First-principles data

Q: What does PBEsol give for Ta-site Y impurity at the mixed dislocation (b = 1/2⟨111⟩, character angle 71°) in elemental tantalum (Ta) in Im-3m, no. 229 (slip vector 1/2⟨111⟩ on (110), line sense along ⟨111⟩, one defect per 8.5 Å of dislocation length)?
A: The dNN(Y) at the dislocation core is 2.93 Å, the Loewdin partial charge of the yttrium atom at the dislocation core is -0.21 e, the distance of the lowest-energy site from the dislocation core centre is 2.3 Å and the Voronoi excess volume of its most favourable core site before segregation is 9.8 %.

Task: estimate the r²SCAN result for one excess Y atom in organosilicate low-k dielectric (SiCOH) with 1/4 of bridges as CH2 (defect charge +1, energetically preferred site of each cell, arithmetic mean over cells) (remark: this method missed its lab check; the glass is a bond-switching model).
Answer: separation of the yttrium atom from its closest neighbor 1.98 Å